Ra1 Sn3 (No. 194) by r2SCAN → shear modulus 14 GPa, Young's modulus 38 GPa
Cl2 H1 Ho1 (No. 194) by r²SCAN+rVV10 → shear modulus 21 GPa, Young's modulus 52 GPa
C4 Ta1 Ti2 W1 (No. 166) by r2SCAN → shear modulus 220 GPa, Young's modulus 533 GPa
BaFe2As2 (I4/mmm) by r2SCAN → shear modulus 36 GPa, Young's modulus 90 GPa
Mo2 Si1 (No. 180) by r2SCAN → shear modulus 146 GPa, Young's modulus 369 GPa
As1 Ni2 Sn1 (No. 187) by r2SCAN → shear modulus 47 GPa, Young's modulus 126 GPa
ordered InSb0.25P0.75 (No. 115) by r²SCAN+rVV10 → shear modulus 30 GPa, Young's modulus 77 GPa
AuSe (P21/c) by r²SCAN+D4 → shear modulus 14 GPa, Young's modulus 38 GPa